* InGa2AlS6 [C2/c, no. 15]: r²SCAN electron effective mass m* 0.24 m₀